[HSE06] zinc-blende SiC, N_{C}-V_{Si} associate, 3C polytype, charge -1, spin 1, about C3v symmetry, nucleus: Si with 4 C at 1.88 to 1.89 Å, 4.66 Å from the atom with the most spin, mean of 6 alike (remark: the isotropic part lacks core polarization): ²⁹Si A-tensor principal component of least magnitude = -1.12 MHz, median-magnitude eigenvalue of A(²⁹Si) = -1.20 MHz, largest-magnitude principal value of the ²⁹Si hyperfine tensor = -2.44 MHz